Calculated properties

With LAK on r2SCAN geometries, we obtain for a Zn atom (bonded to 4 O at 1.92 to 2.00 Å) in amorphous In-Ga-Zn oxide (In:Ga:Zn = 1:1:2) (defect-free, quenched sample 8) (remark: such values missed their lab check; a learned potential made the glass; the sign means little, as η is near 1) a quadrupole coupling C_Q of ⁶⁷Zn of 14.1 MHz.
Calculations on an In atom (bonded to 4 O at 2.02 to 2.10 Å; 3.0 Å from the defect's centre; 5.4 Å into the amorphous InGa3Zn2O8 from the interface) at an O vacancy with added 2 H (charge +2; 5.9 Å into the amorphous InGa3Zn2O8 from the interface) in a stack of amorphous HfO2 film on amorphous InGa3Zn2O8 with r2SCAN ΔSCF on HSE06 geometries (remark: atoms' shifts narrowly missed their lab check; one small model of the interface; includes a wider rearrangement of the stack; atoms move off their sites; the passivant doesn't stay bonded at the defect) yield a core-level In 3d binding-energy shift (relative to the mean line inside the amorphous InGa3Zn2O8 without the defect) of 0.48 eV.